Calculations on L10 NiFe (space group #123) with MS-B86bl (remark: doubtful: it includes the strain energy of another functional's geometry) yield an energy relative to the P42/mmc structure of -19.65 meV/atom.